DFT results

| formula | system | method | remark | result |
|---|---|---|---|---|
| single gas-phase pair of neutral P and In atoms | projectile: In, target: P at rest, energy: lab frame, scattering: classical, potential: repulsive part, state: lowest found | scalar-relativistic r2SCAN | not checked against measurements | nuclear stopping cross section (at 471 eV) 609 eV Å²; nuclear stopping cross section (at 1412 eV) 1120 eV Å²; nuclear stopping cross section (at 4707 eV) 1970 eV Å²; nuclear stopping cross section (at 14121 eV) 2840 eV Å² |
| single gas-phase pair of neutral Na and Zn atoms | projectile: Zn, target: Na at rest, energy: lab frame, scattering: classical, potential: repulsive part, state: lowest found | scalar-relativistic r2SCAN | not checked against measurements | nuclear stopping cross section (at 384 eV) 412 eV Å²; nuclear stopping cross section (at 1153 eV) 728 eV Å²; nuclear stopping cross section (at 3844 eV) 1140 eV Å²; nuclear stopping cross section (at 11532 eV) 1570 eV Å² |